{"formula": "amorphous InGaZnO4", "case": "O atom (bonded to 1 In, 1 Ga and 1 Zn at 1.88 to 2.13 Å), defect-free, quenched sample 7", "xc": "HSE06 on r2SCAN geometries", "remark": "such values missed their lab check; a learned potential made the glass", "C_Q(¹⁷O) [MHz]": 4.43}
{"formula": "breakdown of COH already adsorbed on iridium (111) into OH* and adsorbed C", "xc": "harmonic transition-state theory on optB88-vdW//rev-vdW-DF2", "remark": "the same calculation in rev-vdW-DF2 missed its lab check on barriers", "base-10 logarithm of the forward reaction rate constant in s⁻¹ at 200 °C": -5.2, "base-10 logarithm of the forward reaction rate constant in s⁻¹ at 300 °C": -2.1, "base-10 logarithm of the forward reaction rate constant in s⁻¹ at 400 °C": 0.1, "log10 of the backward rate constant in site⁻¹ s⁻¹ at 300 °C and unit coverages": 5.4}
{"formula": "bimolecular gas-phase exchange IrF6 + AlI3 → IrF5I + AlFI2", "xc": "ωB97X-D3(BJ)", "entropy change of the reaction at 298 K and 1 bar [J/(mol K)]": 42.3, "ZPE contribution to the enthalpy of reaction [kJ/mol]": -3.2}
{"formula": "ZB Al0.75Sc0.25N containing 8.33% indium (cation basis)", "case": "unstressed, disorder represented by a single Al32Sc12In4N48 quasirandom cell", "xc": "r2SCAN+rVV10", "remark": "not checked against measurements", "a-axis lattice constant [Å]": 4.539}
{"formula": "an isolated pair of neutral Fe and Ta atoms", "case": "lowest electronic state found, spin-unrestricted", "xc": "scalar-relativistic ωB97M-V", "remark": "unlike r2SCAN's", "N↑ − N↓ at 0.4 Å separation": 3, "N↑ − N↓ at 0.7 Å separation": 1}
{"formula": "β-Si3N4", "sg": "P63/m", "case": "interstitial Si, charge -3, C3h symmetry", "xc": "RPBE at r2SCAN's lattice", "mean separation of the defect's silicon atom from 3 neighbouring silicon atoms [Å]": 2.351}
{"formula": "an isolated pair of neutral Li and Bi atoms", "case": "lowest electronic state found, relative to the separate atoms", "xc": "scalar-relativistic Hartree-Fock", "remark": "not checked against measurements", "pair potential V(r) at r = 0.4 Å [eV]": 816.2, "pair potential V(r) at r = 0.45 Å [eV]": 594.5, "pair potential V(r) at r = 0.5 Å [eV]": 444.8, "pair potential V(r) at r = 0.6 Å [eV]": 266.1}
{"formula": "bare Mo(110)", "case": "reaction [C5H4N]* + Mo(cht)(CO)3 → [C5H4N]Mo(cht)(CO)2* + CO (Mo(cht)(CO)3 = tricarbonyl(cycloheptatriene)molybdenum) at a full inhibitor layer of pyridine (bound by pyridine → C5H4N* + ½ H2; 4.6 per nm²), 1.54 nm² cell, gas at 10 Pa", "xc": "transition-state theory on rev-vdW-DF2//r2SCAN+rVV10", "remark": "not checked against measurements; a higher saddle may lie on the way; a spectator ligand has slipped on or left its metal; from a constrained structure, not a true saddle; with estimated vibrations", "log10 of the net rate per site in s⁻¹ at 150 °C, ignoring competing reactions": -50.6, "log10 of the net rate per site in s⁻¹ at 250 °C, ignoring competing reactions": -41.7, "log10 of the net rate per site in s⁻¹ at 350 °C, ignoring competing reactions": -35.5}
{"formula": "amorphous oxide with a metal composition of In:Ga:Zn = 1:4:1", "case": "Ga atom (bonded to 4 O; 3.32 Å from the defect) at an O vacancy (charge 0; the missing O was bonded to 1 In and 2 Ga; nearest metals Ga at 1.6 Å, Ga at 1.7 Å, In at 2.0 Å, Ga at 3.0 Å and Ga at 3.3 Å)", "xc": "LAK on r2SCAN geometries", "remark": "such values missed their lab check; a learned potential made the glass", "C_Q(⁷¹Ga) [MHz]": -17.4}
{"formula": "aqueous [HfCl4(OH)2]²⁻", "case": "octahedral, singlet", "xc": "ωB97M-V/SMD//B3LYP-D4 with no outer waters", "IAO-derived charge on the hafnium atom [e]": 1.32, "average IAO charge per Cl ligand [e]": -0.59, "average IAO charge per hydroxide ligand [e]": -0.48, "most positive H atomic charge (IAO) [e]": 0.394}
{"formula": "amorphous Ga2O3", "case": "O atom (neighbours Ga at 1.86 Å (which has 4 O), Ga at 1.86 Å (3 O), Ga at 1.90 Å (4 O); 3.14 Å from the defect) at an O vacancy holding one H (charge 0; as H on metal; the missing O was bonded to 3 Ga; nearest metals Ga at 1.6 Å, Ga at 1.8 Å, Ga at 2.0 Å, Ga at 3.2 Å and Ga at 3.4 Å)", "xc": "LAK on r2SCAN geometries", "remark": "a learned potential made the glass; this form is never the stable one in HSE06", "s contribution to the local spin moment in the PAW sphere [electrons]": 0.007, "p spin population ρ_p inside the atom's PAW sphere [electrons]": 0.046}
{"formula": "a free-standing (011) film of 8 cation layers cut from polar orthorhombic (Pca21) Hf0.5Zr0.5O2", "case": "polar axis c, Hf and Zr in alternate planes, with 1 × (O replaced by 2 F) on each face per 37 Å² cell, faces named by its polarization as cut", "xc": "r2SCAN on r2SCAN+rVV10 geometries", "remark": "not checked against measurements; the film left that phase as it relaxed, and what it became depends on the search; rough, as the bare film leaves this phase", "reaction energy ΔE_r of the pristine film with HF, releasing H2O, per O replaced by 2 F (negative if favourable) [eV]": -2.225}
{"formula": "amorphous oxide with a metal composition of In:Ga:Zn = 1:1:4", "case": "In atom (bonded to 4 O; to 5 O without the defect; 3.71 Å from the defect) at an O vacancy (charge +2; the missing O was bonded to 4 Zn; nearest metals Zn at 2.0 Å, Zn at 2.1 Å, Zn at 2.2 Å, Zn at 2.8 Å and Zn at 3.3 Å)", "xc": "r2SCAN", "remark": "not checked against measurements; a learned potential made the glass; without the cell's charged background, about 0.2 eV higher per unit of positive charge; with the core hole its sign may differ", "ΔE_B(In 1s, initial state) with respect to the pristine-film In average [eV]": -0.21, "initial-state In 1s core-level binding energy shift relative to the same atom in the defect-free structure [eV]": 0.16}
{"formula": "an isolated pair of neutral I and Ba atoms", "case": "lowest electronic state found, relative to the separate atoms", "xc": "scalar-relativistic PBE0", "remark": "not checked against measurements", "pair potential V(r) at r = 1.4 Å [eV]": 85.29, "pair potential V(r) at r = 1.5 Å [eV]": 61.33, "pair potential V(r) at r = 1.6 Å [eV]": 44.54, "pair potential V(r) at r = 1.8 Å [eV]": 22.13, "pair potential V(r) at r = 2 Å [eV]": 9.552, "pair potential V(r) at r = 2.2 Å [eV]": 2.819}
{"formula": "a-Al2O3 (7.2 OH/nm²)", "case": "reaction O-H* + MoF6 → O-MoF5* + HF at a full inhibitor layer of (dimethylamino)trimethylsilane (bound by SiMe3(NMe2) + H* → SiC3H9* + C2H7N; 2.7 per nm²), less one molecule per cell,, supercell area 1.11 nm², p_gas = 10 Pa", "xc": "transition-state theory on HSE06-D3(BJ)//r2SCAN+rVV10", "remark": "not checked against measurements; one patch of a glass that a learned potential made; the slab has a lower form; with estimated vibrations", "log10 of the net rate per site in s⁻¹ at 250 °C, ignoring competing reactions": 1.3, "log10 of the net rate per site in s⁻¹ at 400 °C, ignoring competing reactions": 0.8, "log10 of the net rate per site in s⁻¹ at 550 °C, ignoring competing reactions": 0.6}
{"formula": "N on Mo's site in free-standing monolayer MoSi2N4", "xc": "rev-vdW-DF2", "remark": "such values missed their lab check", "charge-state transition level (1+/0) referenced to the VBM [eV]": 0.01, "charge-state transition level (1+/0) under the CBM [eV]": 1.76, "Fermi-level position of the +1/0 charge-state transition, with the vacuum level as zero [eV]": -5.57, "charge-state transition level (0/1−) referenced to the VBM [eV]": 0.94, "charge-state transition level (0/1−) under the CBM [eV]": 0.83, "Fermi-level position of the 0/-1 charge-state transition, with the vacuum level as zero [eV]": -4.64}